Simulation summary

1. La10 Si17 (space group Imm2): r2SCAN states at the Fermi level 0.33 per eV per atom
2. Ba3 Ge3 In8 (space group Immm): r2SCAN states at the Fermi level 0.42 per eV per atom
3. C2 Nb4 P1 Sb1 (space group P6̄m2): r2SCAN states at the Fermi level 0.46 per eV per atom
4. Ge5 Ir3 Sm2 (space group Ibam): r2SCAN states at the Fermi level 0.34 per eV per atom
5. Pt1 Te5 Y6 (space group C2/m): r2SCAN+rVV10 states at the Fermi level 0.23 per eV per atom
6. La3Cu2Ag (space group P-3m1): r2SCAN states at the Fermi level 0.75 per eV per atom
7. Ag9In2Sn (space group P4/mmm): r2SCAN states at the Fermi level 0.29 per eV per atom
8. Ir1 Mg2 Zn3 (space group R3̄m): r2SCAN states at the Fermi level 0.34 per eV per atom
9. As5 Ca8 Sb1 (space group I4̄): r2SCAN+rVV10 states at the Fermi level 0.68 per eV per atom
10. N1 Pd1 Ti3 (space group I4/mcm): r2SCAN states at the Fermi level 0.52 per eV per atom
11. Ge2 Ir1 La1 Rh1 (space group I4̄m2): r2SCAN states at the Fermi level 0.36 per eV per atom
12. Cu5 La4 Pt2 (space group P2/m): r2SCAN states at the Fermi level 0.60 per eV per atom